| compound | symmetry | system | functional | ionization potential [eV] |
|---|---|---|---|---|
| CdI4Mg | C2/m, no. 12 | freestanding sheet, 4-layer slab | r²SCAN+D4 | 6.6 |
| magnesium alanate | P-3m1, no. 164 | freestanding sheet, 2-layer slab | PBE+D3(BJ) | 7.8 |